First-principles data

With r²SCAN, we obtain for a silicon dangling bond back-bonded to three N atoms with an H atom added, near the interface of Si3N4 on the polar faces of Al0.25Ga0.75N (a-Si3N4/Al0.25Ga0.75N(000-1) N-face, interface 2, 5.1 Å into the a-Si3N4) (remark: one site in one model; a lower structure may be missing; not checked against measurements) a passivation reaction energy (negative if exothermic) exchanging atoms with H2 molecules (Fermi level at mid-gap of Al0.25Ga0.75N) of -1.69 eV. With HSE06, we obtain for W on Hf's site next to a vacancy of O in monoclinic HfO2 (space group P21/c) (on the O site with 4 Hf neighbours at a mean 2.20 Å, net spin 2 μB at charge +2 and 1 μB at charge +1, in a metastable form at charge +2) (remark: such values missed their lab check) a relaxation energy (charge +2, from the geometry of charge +1) of 1.07 eV, a Huang Rhys factor (charge +2, from the geometry of charge +1) of 40, an effective phonon energy (charge +2, along the +2/+1 configuration coordinate) of 22 meV, a relaxation energy (charge +1, from the geometry of charge +2) of 1.11 eV, a Huang Rhys factor (charge +1, from the geometry of charge +2) of 37 and an effective phonon energy (charge +1, along the +2/+1 configuration coordinate) of 24 meV. With TASK on r²SCAN geometries, we obtain for F-43m CdTe containing 2.3×10²⁰ cm⁻³ of Li_Cd defects (1.56% of Cd sites) (neutral dopants in a periodic supercell, lattice constants fixed at the undoped r2SCAN+rVV10 values, without SOC) (remark: the same calculation in HSE06 missed its lab check) a rise of the absorption edge (undoped host with as many holes in rigid bands) of 0.161 eV, an optical effective mass (undoped host with as many holes in rigid bands) of 0.604 m_e and a unscreened plasma energy (undoped host with as many holes in rigid bands) of 0.718 eV. Calculations on the aqueous reaction of [Cu(H2O)4]⁺ with C6H18N4 to form [Cu(C6H18N4)]⁺ and 4 H2O (ligand, in any protonation state: triethylenetetramine) with PBE0-D3(BJ)/SMD//B3LYP-D4 with 12 explicit outer waters (remark: the same calculation in ωB97M-V/SMD missed its lab check; the method's mean absolute error on like measurements is 3.3 log units) yield a log10 of the binding constant at 25 °C of 15.3. Calculations on V_O–H complex near the a-La2O3/a-SiO2 interface (z = 0.5 Å into amorphous La2O3, with z = 0 at interface 1) with r²SCAN (remark: one site in one model; not checked against measurements) yield a passivation reaction energy (negative if exothermic) exchanging atoms with H2 molecules (Fermi level at mid-gap of amorphous La2O3) of -1.22 eV. With harmonic transition-state theory on optB88-vdW//rev-vdW-DF2, we obtain for the step Al(C2H5)2Cl* → Al(C2H5)Cl* + C2H5* on the (001) surface of η2-CuAl (b < c < a) with Al/Cu termination (remark: the same calculation in rev-vdW-DF2 missed its lab check on barriers; no saddle was found on the path) a log10 of the forward rate constant in s⁻¹ (200 °C) of 12.6, a log10 of the forward rate constant in s⁻¹ (300 °C) of 12.8, a log10 of the forward rate constant in s⁻¹ (400 °C) of 13.0, a log10 of the backward rate constant in s⁻¹ (300 °C, per site at unit coverages) of 9.9 and a log10 of the reaction probability per collision from the gas (300 °C) of 0.0. Calculations on initially bare ZrN(100), after replacing 9.5 N per nm² by 2 O each (0.84 nm² cell) with rev-vdW-DF2//r²SCAN+rVV10 (remark: a rebuilt layer, which a real surface needn't reach; the slab may be too thin) yield a work function of 3.31 eV and a change in work function from the unmodified surface of 0.59 eV. Calculations on an O atom (bonded to 1 In, 2 Ga and 1 Zn; to 1 In, 1 Ga and 2 Zn without the defect; 3.99 Å from the defect) at an O vacancy (charge +2; the missing O was bonded to 1 In and 2 Zn; nearest metals Zn at 2.0 Å, In at 2.2 Å, Zn at 2.4 Å, Ga at 2.7 Å and Ga at 2.7 Å) in InGaZnO4 (amorphous) with r²SCAN (remark: such values missed their lab check; a learned potential made the glass) yield a quadrupole coupling C_Q of ¹⁷O of 2.03 MHz and a field-gradient asymmetry η of 0.89. With HSE06 on r²SCAN geometries, we obtain for a Zn atom (bonded to 3 O; to 4 O without the defect; 2.39 Å from the defect) at an O vacancy (charge +2; the missing O was bonded to 1 Ga and 3 Zn; nearest metals Zn at 2.3 Å, Zn at 2.4 Å, Zn at 2.6 Å, Ga at 3.0 Å and Zn at 3.4 Å) in amorphous oxide with a metal composition of In:Ga:Zn = 2:1:3 (remark: such values missed their lab check; a learned potential made the glass) a quadrupole coupling C_Q of ⁶⁷Zn of 53.4 MHz. Calculations on the reaction Sn(acnac)2* + F* + Hacnac(g) → Sn(acnac)3* + HF(g) (acnac = 4-iminopent-2-en-2-olate) at a top Sn atom (originally bonded to 6 F) on SnF4 surface with (001) orientation (in-plane supercell area: 1.65 nm2) with ωB97M-V//r²SCAN+rVV10 (remark: not checked against measurements; a state may be metastable) yield a reaction energy of the ligand's uptake of -0.04 eV. Calculations on a Ga–Mg defect pair (Ga(Al)–Mg(Al)) in alpha-Al2O3 (charge +1, spin 1, about C1 symmetry, nucleus: Al with 6 O at 1.82 to 1.99 Å, 6.59 Å from the atom with the most spin) with HSE06 (remark: the isotropic part lacks core polarization) yield an isotropic ²⁷Al hyperfine coupling a of -11.6 MHz and an axial ²⁷Al hyperfine coupling b (A∥ = a + 2b) of 0.43 MHz. With PBEsol on r²SCAN+rVV10 geometries, we obtain for a short-circuited Al(111)/wurtzite Al0.67Sc0.33N(0001)/Al(111) capacitor (8 cation planes thick, ordered alloy with zigzag chains of the rarer cation, fcc Al strained to fit the film, abrupt single-domain model, polarized from bottom to top, with one N vacancy in the outermost layer at the bottom interface, one per 55 Å², neutral cell) (remark: not checked against measurements; an electrode reconstructed) a vacancy formation energy (relative to N2 at 0 K, uncorrected) of 3.18 eV.